Calculated properties

When Ca3Ni6RuB2 (R-3m) is calculated with r2SCAN meta-GGA, the formation energy is -0.3 eV/atom.
We ran r2SCAN meta-GGA on CaAg10Zn2 (Fmmm) and found that its net spin moment is 0.0 μ_B/atom.
When LiAg2AsSe4 (I-42m) is calculated with r²SCAN+rVV10, the formation energy is -0.3 eV/atom.
When Mg3ZnO4 (Cm) is calculated with a photodiode's simulation (drift-diffusion, with HSE06's gap and AMSET on r²SCAN's bands), the bandwidth (BW) as a photodiode is 7.01 GHz, the efficiency-bandwidth product is 7.01 GHz, the saturation photocurrent density is 332.2 A/cm² and the QE (λ = 248 nm) is 100 %.